Computed values

cubic YMgCd2 [Fm-3m, No. 225] was studied in PBEsol, where its bulk resistivity at room temperature equals 11 μΩ cm.

rhombohedral Ti4CNH2 [R-3m, No. 166] was studied in r²SCAN, where its bulk resistivity at room temperature equals 43 μΩ cm.

Within r²SCAN, tetragonal PdPtCuGa [P4/nmm, No. 129] is found to have a bulk resistivity at room temperature of 7 μΩ cm.

Within r²SCAN, MgZrIr2 [Fm-3m] is found to have a bulk resistivity at room temperature of 7 μΩ cm.

Li2YIn [Fm-3m] was studied in r²SCAN, where its bulk resistivity at room temperature equals 49 μΩ cm.

Within r²SCAN, cubic Li2MgHg [Fm-3m, No. 225] is found to have a bulk resistivity at room temperature of 10 μΩ cm.

hexagonal Au5Cd [P-62m, No. 189] was studied in PBEsol, where its bulk resistivity at room temperature equals 4 μΩ cm.

hexagonal HfAs [P63/mmc, No. 194] was studied in r²SCAN, where its bulk resistivity at room temperature equals 32 μΩ cm.

Within PBEsol, hexagonal Ti4InAlC2 [P-6m2, No. 187] is found to have a bulk resistivity at room temperature of 12 μΩ cm.

Within r²SCAN, TiP-type hafnium phosphide is found to have a bulk resistivity at room temperature of 28 μΩ cm.

tetragonal HfAu [P4/nmm, No. 129] was studied in r²SCAN, where its bulk resistivity at room temperature equals 16 μΩ cm.

orthorhombic LiSr2PdH5 [Pmmm, No. 47] was studied in r²SCAN, where its bulk resistivity at room temperature equals 54 μΩ cm.

Within PBEsol, Zr2OsN2 [I4/mmm] is found to have a bulk resistivity at room temperature of 42 μΩ cm.

trigonal Sc3Rh2Ir [P-3m1, No. 164] was studied in r²SCAN, where its bulk resistivity at room temperature equals 4 μΩ cm.

Within PBEsol, orthorhombic YAlC [Cmcm, No. 63] is found to have a bulk resistivity at room temperature of 21 μΩ cm.

Within r²SCAN, BaSnH [Cmcm] is found to have a bulk resistivity at room temperature of 66 μΩ cm.